Simulation summary

## the gas-phase reaction HF + cyclo[OSiH2OSiH2OSiH2OSiH2] → HOSiH2OSiH2OSiH2OSiH2F, second reactant: a molecular model of a siloxane ring of four Si; surface modeled: silica
r2SCAN-D4//ωB97X-D3(BJ) results
remark: not checked against measurements
enthalpy of the singlet transition state relative to the separated reactants at 298 K: 56.5 kJ mol⁻¹

## gas-phase reaction BiH2(OEt) → BiH2(OH) + C2H4
CCSD(T)//PBE0-D3(BJ) results
remark: not checked against measurements
ΔH‡_298K for a single step: 248.4 kJ mol⁻¹

## gas-phase reaction AlMe2(tBu) → AlHMe2 + Me2C=CH2
ωB97M-V//PBE0-D3(BJ) in PySCF results
remark: this method missed its lab check
ΔH‡_298K for a single step: 127.1 kJ mol⁻¹

## the gas-phase reaction Cu(NEtMe) → Cu(NHMe) + C2H4
r2SCAN-D4//PBE0-D3(BJ) results
remark: not checked against measurements; the program warned about an electronic state
ΔH‡_298K for a single step: 197.5 kJ mol⁻¹

## gas-phase reaction Zr(NEt2)4 + HF → ZrF(NEt2)3 + HNEt2
ωB97M(2)//PBE0-D3(BJ) results
remark: not checked against measurements; the reactants first form a complex; the barrier from the reactants' complex may be much higher
H_TS − ΣH(separated reactants) at 298 K, one step: -40.4 kJ mol⁻¹

## the gas-phase ligand exchange BCl3 + Al(C2H5)3 → BCl2CH2CH3 + Al(C2H5)2Cl
PW6B95-D3(BJ)//ωB97X-D3(BJ) results
remark: not checked against measurements
enthalpy of the singlet transition state relative to the separated reactants at 298 K: -9.2 kJ mol⁻¹

## gas-phase reaction HCOOH → H2O + CO
PBE0-D3(BJ) results
remark: the same calculation in ωB97M-V missed its lab check on main-group barriers
activation enthalpy ΔH‡ at 298 K, one step: 286.3 kJ mol⁻¹
one-step entropy of activation (298 K, 1 bar): 18 J/(mol K)

## gas-phase reaction HMe-amd → CH3NC(CH3)NCH2 + H2, HMe-amd: N,N'-dimethylacetamidine
r2SCAN-D4//PBE0-D3(BJ) results
remark: the same calculation in ωB97M-V missed its lab check on main-group barriers
activation enthalpy ΔH‡ at 298 K, one step: 290.4 kJ mol⁻¹

## gas-phase reaction NiCp2 + HF → NiCpF + CpH
r2SCAN-D4//PBE0-D3(BJ) results
remark: not checked against measurements; the saddle lies below the separated products; the barrier from the reactants' complex may be much higher
H_TS − ΣH(separated reactants) at 298 K, one step: 50.1 kJ mol⁻¹

## gas-phase reaction Y(iPr-fmd)3 + H2O → Y(OH)(iPr-fmd)2 + HiPr-fmd, iPr-fmd: N,N'-diisopropylformamidinato
ωB97M(2)//ωB97M-V results
remark: not checked against measurements; the saddle lies below the separated products; the reactants first form a complex; the barrier from the reactants' complex may be much higher
H_TS − ΣH(separated reactants) at 298 K, one step: -38.0 kJ mol⁻¹

## gas-phase reaction Al(CH3CH(CH2)CH3)2(N(CH3)2) → Al(CH3CH(CH2)CH3)(N(CH3)2)(CH3) + CH3CHCH2
r2SCAN+rVV10//PBE0-D3(BJ) results
remark: the same calculation in ωB97M-V missed its lab check on main-group barriers
activation enthalpy ΔH‡ at 298 K, one step: 154.3 kJ mol⁻¹

## gas-phase protolysis RhCp(CO)2 + HI → RhI(CO)2 + CpH
PBE0-D3(BJ)//ωB97X-D3(BJ) results
remark: the same calculation in ωB97M-V missed its lab check on activation energies
enthalpy of the singlet transition state relative to the separated reactants at 298 K: 72.4 kJ mol⁻¹